First-principles data

r²SCAN+D4 gives monoclinic Hg2OBr (C2/c, no. 15) a mass density of 8.22 g/cm³.

PBE gives cubic RhH (rhodium monohydride) (Fm-3m, no. 225) (spin polarization neglected) a mass density of 10.48 g/cm³, an atomisation energy per atom of 3.94 eV/atom and a density of states at the Fermi energy of 1.30 per eV per atom.

r2SCAN gives YRhIn5 (P4/mmm) an enthalpy of formation of -0.54 eV/atom.

r2SCAN predicts that monoclinic CsRbHfO3 (P21/m, no. 11) has a mean atomic volume of 20.4 Å³ per atom.

HSE06 gives rhombohedral InBO2 (R3, no. 146) a calculated min. direct gap of 0.73 eV.

HSE06 gives orthorhombic LuHfTaO6 (Pmn21, no. 31) a mean atomic volume of 11.5 Å³ per atom.

r2SCAN predicts that LiCa6Al (Amm2) has a mass density of 1.56 g/cm³ and an atomisation energy per atom of 2.25 eV/atom.

HSE06 predicts that AgPdF3 (I4/mcm) has a calculated electronic band gap of 3.02 eV.